First-principles data

crystal	case	theory	remark	O–C bond length [Å]	O–Ir bond length [Å]	height along the surface normal, measured from the adsorbate-free slab's topmost heavy atom [Å]
hydroxylated m-HfO2(-111) with terminal and bridging OH coverages of 2.3 and 2.3 nm⁻²	O atom (in C10H14IrO4; bonded to C and Ir; one of 3 alike) of the adsorbed product of the step O-H* + Ir(acac)3 → O-Ir(acac)2* + Hacac, coverage 0.76 per nm²	r²SCAN+rVV10	the product may have lower forms	1.28	1.99	1.9